{"compound": "amorphous HfSiO4", "system": "reaction Hf-O + NH3 → Hf-NH2 + H-O of one molecule with one Hf-O bond, at one 1.93 Å bond picked for a low transition state, with the attacked Hf bonded to 6 O, and the leaving O to 2 Hf at an angle of 144° to the bond, before the molecule comes", "method": "r²SCAN+rVV10", "remark": "a learned potential made the glass", "Bader effective charge of the Hf being attacked [e]": 2.61, "Bader charge on the leaving O atom [e]": -1.23}